a-HfO2 with a surface OH coverage of 6.7 per nm², reaction Ru(EtCp)2 → Ru(EtCp)* + EtCp* (Ru(EtCp)2 = bis(ethylcyclopentadienyl)ruthenium), 1.19 nm² supercell, gas pressure 10 Pa by transition-state theory on rev-vdW-DF2//r2SCAN+rVV10 (remark: this method missed its lab check on sticking probabilities; crowded by its periodic images; one patch of a glass that a learned potential made; the saddle may be that of another motion; with estimated vibrations) -> log10 of the first-order rate constant for reaction of the adsorbed species, in s⁻¹, at 250 °C -19.6
hydroxylated (101) face of α-cristobalite SiO2 with 4.9 OH nm⁻² present as single silanols, band of the symmetric Si-Cl stretch of Cl bonded to Si (mixed with the skeletal bend at Si bonded to C, two Cl and O; one mode per cell) at the reacting site after the step O-H* + Si(nPr)Cl3 → O-Si(nPr)Cl2* + HCl, A_cell = 1.6 nm² by DFT-PBEsol (remark: not checked against measurements; the product may have lower forms; rough, from few k-points) -> integrated IR absorption intensity per cell, summed over both in-plane polarisations 110 km/mol
In/Nb co-substituted Hf0.5Zr0.5O2 (monoclinic, P21/c) with cation fractions of 12.5% and 12.5%, respectively, stress-free, Hf12Zr12In4Nb4O64 SQS supercell, one configuration by DFT (LDA) -> mean static k value at fixed strain 19.9, lowest principal static dielectric constant at constant strain 16.0, intermediate principal static dielectric constant at constant strain 21.2, ε_max^S (static, largest principal value) 22.6
gas-phase formation of Ta(CH3)F4 and Al(CH3)2F from TaF5 and Al(CH3)3 via ligand exchange by PBE0-D3(BJ)//ωB97X-D3(BJ) (remark: not checked against measurements) -> ΔH of reaction at 298 K -35.0 kJ/mol
bare Cu(111), reaction MeSO3H → O3SMe* + H* (by O-H scission; MeSO3H = methanesulfonic acid), 0.88 nm² cell by optB88-vdW//r2SCAN+rVV10 (remark: not checked against measurements) -> adsorbed-product state energy with respect to the isolated reactants (with annealing of the surface) -1.20 eV
cubic diamond (C), substitutional nitrogen dopant (N_{C}), defects of charge -1 at 1 × 10²⁰ cm⁻³, no scattering by free electrons or holes by HSE06 (partly with r2SCAN force constants) + T-matrix and Boltzmann transport (remark: the same calculation in r2SCAN missed its lab check on dopants that give free carriers; from a small supercell, whose images affect the defect strongly) -> avg. phonon-defect relaxation rate 1/τ_def (f = 4 THz) 0.21 ns⁻¹, avg. phonon-defect relaxation rate 1/τ_def (f = 6 THz) 1.2 ns⁻¹, avg. phonon-defect relaxation rate 1/τ_def (f = 8 THz) 4.8 ns⁻¹, avg. phonon-defect relaxation rate 1/τ_def (f = 12 THz) 50 ns⁻¹, avg. phonon-defect relaxation rate 1/τ_def (f = 16 THz) 130 ns⁻¹, avg. phonon-defect relaxation rate 1/τ_def (f = 24 THz) 68 ns⁻¹
the gas-phase dissociative electron attachment e⁻ + RhCp(thf) → Rh(thf)⁻ (as loosely held pieces) + Cp, thf: tetrahydrofuran by PBE0-D3(BJ)//ωB97X-D3(BJ) (remark: not checked against measurements) -> thermochemical reaction threshold ΔE(0 K) 2.59 eV
wurtzite AlN with Lu on 8.33% of the cation sites, (0001) film at -3% biaxial strain, one quasi-random Al44Lu4N48 cell, uniform polarization reversal through the layered hexagonal structure by DFT (r2SCAN) (remark: not checked against measurements) -> ferroelectric switching barrier 659.3 meV per formula unit, energy offset of the reversed-polarization state from the starting state, without dopant migration 0.3 meV per formula unit, half of the polarisation reversal 2P_s along the c-axis 143.1 μC cm⁻²
Au (Fm-3m), jump of one host Au atom into a neighboring Au vacancy, 2.92 Å jump with fractional vector 0, 0.5, 0.5 by DFT-PBEsol (remark: not checked against measurements) -> activation barrier for the jump 0.67 eV
the gas-phase ligand exchange MoO2Cl2 + SiH2Cl2 → MoH(O)2Cl + SiHCl3 by transition-state theory with Eckart tunneling on CCSD(T)//ωB97X-D3(BJ) (remark: not checked against measurements; its basis overbinds saddles with such heavy atoms, so the barrier is probably too low) -> log₁₀[k∞(100 °C)/(cm³ molec⁻¹ s⁻¹)] -29.4, log₁₀[k∞(200 °C)/(cm³ molec⁻¹ s⁻¹)] -26.4, log₁₀[k∞(300 °C)/(cm³ molec⁻¹ s⁻¹)] -24.4, log₁₀[k∞(400 °C)/(cm³ molec⁻¹ s⁻¹)] -23.0
gas-phase reaction AlHF2 → AlF2 + H by PBE0-D3(BJ) -> d(Al-H) to the leaving ligand in the reactant 1.557 Å, Σ(Wiberg-Mayer bond orders) to the leaving ligand 0.89, relaxed bond stiffness (inverse compliance) of the bond being cleaved 236 N/m, total Bader charge of the departing ligand in the reactant complex -0.69 e, vertical bond dissociation energy, electronic energy only 352 kJ/mol
bilayer-stepped 4H-SiC(0001):H surface, reaction H(g) + H* → H2(g) (abstraction by a radical) at a surface C atom at a step's edge, lateral cell area of 2.62 nm² by RPBE//r2SCAN+rVV10 (remark: r2SCAN+rVV10 missed its lab check on barriers) -> activation energy from the adsorbed state 0.17 eV, saddle-point energy relative to the separated reactants 0.26 eV, reverse activation barrier measured from the adsorbed final state 0.54 eV, maximum uphill energy along the full pathway through desorption, from any state to any later one 0.26 eV
WC (P-6m2, No. 187), manganese diffusing by the vacancy mechanism, substitutional on the C site, paired with a C vacancy, chemical potentials limited by the elemental phases or spontaneous vacancy formation, competing compounds neglected by RPBE on r2SCAN geometries (remark: the same calculation in r2SCAN missed its lab check; diffusion in real samples may be far faster) -> Q with thermal equilibrium vacancies (W-rich limit) 4.89 eV, Q with thermal equilibrium vacancies (C-rich limit) 5.29 eV
second transition state for cleavage of the Si–O bond in the SiO2 cluster model Si(OH)2F-OSiH3 by H2F3⁻ in water, 3 further explicit waters, etchant at 1 mol/L, associative path; at this point: Si-O breaks and 2 H transfers by ωB97M-V/SMD//B3LYP-D4 -> Wiberg bond index of the Si–O bond to the leaving group 0.23, intrinsic atomic orbital (IAO) charge on the Si center 2.00 e, IAO partial charge of the leaving oxygen atom -0.88 e
gaseous SiMe3(OH), name: hydroxytrimethylsilane by binary-encounter-Bethe (BEB) theory on Hartree-Fock orbitals with an ωB97M-V threshold (remark: not checked against measurements) -> total electron-impact ionization cross section at 12 eV 0.248 Å², total electron-impact ionization cross section at 15 eV 1.07 Å², total electron-impact ionization cross section at 20 eV 4.10 Å², total electron-impact ionization cross section at 30 eV 8.61 Å², total electron-impact ionization cross section at 50 eV 12.4 Å², total electron-impact ionization cross section at 70 eV 13.3 Å²
amorphous phase of In-Ga-Zn-O with 5:1:6 cation stoichiometry, Zn atom (neighbours O at 1.92, 1.97 and 1.98 Å; nearest metal Zn at 2.87 Å; 1.93 Å from the defect) at an O vacancy (charge +1; the missing O was bonded to 1 In and 2 Zn; nearest metals Zn at 1.9 Å, Zn at 1.9 Å, In at 2.3 Å, Zn at 2.8 Å and Zn at 3.1 Å) by HSE06 on r2SCAN geometries (remark: not checked against measurements; a learned potential made the glass; it may ionize in a larger cell; the isotropic part lacks core polarization; this form is never the stable one in HSE06) -> Fermi contact term a_iso for ⁶⁷Zn 171 MHz, smallest-magnitude principal component of the zinc-67 hyperfine interaction 162 MHz, principal value of A(⁶⁷Zn) with the second-largest magnitude 165 MHz, largest-magnitude ⁶⁷Zn A-tensor principal component 186 MHz